Computed values

N substituting for O in a stack of a-HfO2 and a-SiO2 between TiN(001) electrodes, with 1.7 extra O per nm², 7.2 Å from the electrode's outer plane at interface 1 (with the amorphous HfO2), in the amorphous HfO2, at a site bonded to 3 Hf, 8.6×10¹³ per cm² by r2SCAN meta-GGA (remark: one site in one model; the charge is unsure) → stable charge state for EF at the electrode Fermi level -1 e
La on Hf's site in a stack of amorphous HfO2 between TiN(001) electrodes, 5.4 Å from the electrode's outer plane at interface 1, in the amorphous HfO2, at a site bonded to 6 O, 8.6×10¹³ per cm² by r2SCAN meta-GGA (remark: one site in one model) → stable charge state for EF at the electrode Fermi level -1 e, change in the electrode's Bader electron count caused by the defect -0.43, lanthanum Bader charge 2.15 e, shortest bond distance from the La atom, to a neighboring O 2.300 Å
V_O in TaN(001)/a-SiO2/TaN(001) with 4.0×10¹⁴ cm⁻² extra O, 5.8 Å from the electrode's outer plane at interface 2, in the amorphous SiO2, at a site bonded to 2 Si, 8.0×10¹³ per cm² by HSE06 hybrid DFT (remark: one site in one model) → stable charge state for EF at the electrode Fermi level 0.00 e, change in the electrode's Bader electron count caused by the defect 0.00, minimum Si–Si separation across the vacancy 2.34 Å